Simulation summary

1. AgMnSe2 (P-3m1), (11-20) surface, 3.8 Å film: DFT (PBEsol) (remark: doubtful) mean density of states in a window of roughly ±0.2 eV centred on E_F 0.502 states/eV per atom
2. As₂MoSc₆(101̄0) surface (P6̄2m, No. 189), 6.3 Å film: r2SCAN meta-GGA mean nearest-neighbor separation 2.729 angstrom, film thickness measured between the outermost atomic centers 4.689 angstrom, smallest interatomic separation 2.648 angstrom
3. PtRu₅ (P6̄2m, No. 189), neutral V_Ru center (next to 3 Pt and 9 Ru), 36-atom cell: r²SCAN+SOC mean density of states in a window of roughly ±0.4 eV centred on E_F 0.923 states/eV per atom
4. AgAu₃Ta₈ (P1, No. 1): r2SCAN meta-GGA mean density of states in a window of roughly ±0.4 eV centred on E_F 0.756 states/eV per atom, energy relative to the composition-weighted average of Ta₂Au and Ta₂Ag in their C2/m forms -1.785 meV/atom
5. InY₈Zn₂ (C2/m, No. 12): DFT-LDA (remark: doubtful: it includes the strain energy of another functional's geometry) enthalpy of formation -0.2 eV atom⁻¹
6. ZrNbCGe (P-3m1): r2SCAN meta-GGA mean density of states in a window of roughly ±0.2 eV centred on E_F 0.369 states/eV per atom
7. AgAl(001) surface (Pmmn, No. 59), 14.2 Å film: DFT (PBEsol) surface energy per unit area 1.5 J m⁻²
8. Hf₃Pt₃Ti₂ (P6₃/mcm, No. 193), neutral V_Pt center, 32-atom cell: r2SCAN meta-GGA mean density of states in a window of roughly ±0.4 eV centred on E_F 0.875 states/eV per atom